First-principles data

ScZrTaO6 (P42nm), +2.4% biaxial strain in the (001) plane by hybrid DFT (HSE06) (remark: without LO-TO splitting) -> highest zone-center phonon 806 cm⁻¹
Mg6Ir2Rh (P-3m1) by SCAN -> density of states within about 0.2 eV of the Fermi level 0.329 states/eV per atom
NiPdFe$_2$Mn$_2$ (P2/m, monoclinic) by hybrid DFT (HSE06) -> lowest optical phonon at the zone centre (negative if imaginary) 77.21 cm⁻¹
AlCu$_2$Sc (Fm$\bar{3}$m, cubic) by PET-OMat-S (machine-learned potential) -> formation energy -0.42 eV per atom